Simulation summary

BEEF-vdW on rescaled rev-vdW-DF2 geometries run on Ga in place of one Ti atom 2.2 Å below the Ti(0001) surface (remark: the same calculation in rev-vdW-DF2 missed its lab check on pure metals; magnetic, but relaxed without spin) finished: ΔE for host + GaH3(g) → host with Ga in place of one Ti + 3/2 H2(g) + Ti(s) = -2.25 eV, energy of segregation from the corresponding site 4.5 Å deep to this site (negative if favorable) = 0.21 eV
r2SCAN+rVV10 on rescaled rev-vdW-DF2 geometries run on Ir substituting for one Ti atom at a depth of 5.1 Å in Si/Ti-terminated Ti5Si3(0001) (remark: the same calculation in rev-vdW-DF2 missed its lab check on pure metals; the slab may have a lower magnetic state) finished: energy to replace one titanium atom with iridium using the elemental solids as reservoirs = 0.46 eV
rev-vdW-DF2 run on substitutional P replacing one Ti atom at a depth of 4.2 Å beneath the TiN(100) surface (remark: this method missed its lab check on pure metals) finished: ΔE for host + PH3(g) → host with P in place of one Ti + 3/2 H2(g) + Ti(s) = 5.68 eV
r2SCAN+rVV10 on rescaled rev-vdW-DF2 geometries run on Ir in place of one Si atom 4.6 Å below the Si/Ti-terminated C54-TiSi2(131) surface, axes a < b < c (remark: the same calculation in rev-vdW-DF2 missed its lab check on pure metals) finished: energy to replace one silicon atom with iridium using the elemental solids as reservoirs = 1.03 eV
r²SCAN run on Ga substituting for W in amorphous W39Si23N38, averaged over the different sites (remark: not checked against measurements; a learned potential made the glass) finished: E_f of the substitutional defect relative to bulk Ga and bulk W = 0.41 eV
r²SCAN run on Li substituting for Ta in amorphous Ta50N32O18, averaged over the different sites (remark: not checked against measurements; a learned potential made the glass) finished: E_f of the substitutional defect relative to bulk Li and bulk Ta = -0.39 eV
PBEsol on r2SCAN geometries run on La substituting for Ru in amorphous Ru72B28, averaged over the different sites (remark: not checked against measurements; a learned potential made the glass) finished: E_f of the substitutional defect relative to bulk La and bulk Ru = 1.21 eV
r2SCAN+rVV10 on rescaled rev-vdW-DF2 geometries run on substitutional Sc on the Si site 4.5 Å below the Mo/Si-terminated (110) surface of tetragonal MoSi2 (remark: the same calculation in rev-vdW-DF2 missed its lab check on pure metals) finished: energy to replace one silicon atom with scandium using the elemental solids as reservoirs = 1.23 eV
PBEsol on r2SCAN geometries run on La substituting for Zr in amorphous Ru50Zr50, averaged over the different sites (remark: not checked against measurements; a learned potential made the glass; only 1 site gave a value) finished: E_f of the substitutional defect relative to bulk La and bulk Zr = 1.08 eV
BEEF-vdW on rescaled rev-vdW-DF2 geometries run on Mg in place of one N atom 4.8 Å below the N-terminated ε-TaN(10-11) surface (remark: the same calculation in rev-vdW-DF2 missed its lab check on pure metals; metastable, as a structure with a displaced host atom lies over 1 eV lower) finished: substitution energy E_sub, Mg on N site, μ_Mg = μ(bulk Mg), μ_N = μ(NH3, gas) − 3/2 μ(H2) = 9.70 eV
r²SCAN run on Ga substituting for Ta in amorphous Ta50N32O18, averaged over the different sites (remark: not checked against measurements; a learned potential made the glass) finished: E_f of the substitutional defect relative to bulk Ga and bulk Ta = 1.17 eV
PBEsol on r2SCAN geometries run on La substituting for Zr in amorphous Zr41Si11N48, averaged over the different sites (remark: not checked against measurements; a learned potential made the glass) finished: E_f of the substitutional defect relative to bulk La and bulk Zr = 1.33 eV
r2SCAN+rVV10 on rescaled rev-vdW-DF2 geometries run on H in place of one Ir atom 0.6 Å below the Si-terminated IrSi(011) surface, axes b < a < c, H sits at the side of the vacancy, whose formation is included (remark: the same calculation in rev-vdW-DF2 missed its lab check on pure metals; metastable, as the impurity lies lower away from the site) finished: substitution energy of H for Ir, H from gaseous ½ H2, Ir returned to solid Ir = 1.82 eV, energy of segregation from the corresponding site 3.5 Å deep to this site (negative if favorable) = 0.18 eV
BEEF-vdW on rescaled rev-vdW-DF2 geometries run on Ni substituting for one Ti atom at a depth of 5.1 Å in Si/Ti-terminated TiSi(210), setting with a > c > b (remark: the same calculation in rev-vdW-DF2 missed its lab check on pure metals) finished: energy change on replacing one Ti with Ni (solid Ti and ferromagnetic solid Ni reservoirs) = 2.09 eV
r²SCAN run on In substituting for Cu in amorphous Cu50Zr50, averaged over the different sites (remark: not checked against measurements; a learned potential made the glass) finished: E_f of the substitutional defect relative to bulk In and bulk Cu = 0.16 eV
BEEF-vdW on rescaled rev-vdW-DF2 geometries run on Ir in place of one W atom in the top plane of the W(100) surface (remark: the same calculation in rev-vdW-DF2 missed its lab check on pure metals) finished: energy to replace one tungsten atom with iridium using the elemental solids as reservoirs = -1.12 eV, energy of segregation from the corresponding site 4.6 Å deep to this site (negative if favorable) = -1.64 eV